Q: What does binary-encounter-Bethe (BEB) theory on Hartree-Fock orbitals with an ωB97M-V threshold give for gaseous TiCl4(CO) (name: carbonyltetrachlorotitanium) (remark: not checked against measurements; Hartree-Fock's electronic state may differ from DFT's)?
A: The electron-impact total ionization cross section (TICS) at 12 eV is 0.115 Å², the electron-impact total ionization cross section (TICS) at 15 eV is 1.37 Å², the electron-impact total ionization cross section (TICS) at 20 eV is 5.40 Å², the electron-impact total ionization cross section (TICS) at 30 eV is 11.1 Å², the electron-impact total ionization cross section (TICS) at 50 eV is 15.9 Å² and the electron-impact total ionization cross section (TICS) at 70 eV is 17.0 Å².

Q: What does r2SCAN give for near-interface Si dangling bond (back bonds: 2 Si, 1 O) in HfO2 on Si(001) (0.6 Å from the bottom HfO2/Si(001) interface (interface 2), on the Si side) (remark: one site in one model; shallow levels aren't counted)?
A: The stable defect charge at EF − EV = 0, with EV that of Si is 1 e and the equilibrium defect charge for the Fermi level at EC of Si is -1 e.

Q: What does ωB97M-V//ωB97X-D3(BJ) give for the gas-phase dissociation PI3 → PI2 + I (remark: not checked against measurements)?
A: The bond dissociation energy D_0 is 1.81 eV.

Q: What does rev-vdW-DF2 give for HBr adsorbate on a clean NiSi(010) substrate, space group Pnma (No. 62, standard setting), b shortest (adsorbed as the whole molecule, 0.89 per square nanometre) (remark: not checked against measurements; the thin slab distorts; the surface is metastable, as it has a lower form; at best metastable, as a reacted form is lower in r2SCAN+rVV10)?
A: The adsorption energy (negative if bound) is -0.27 eV.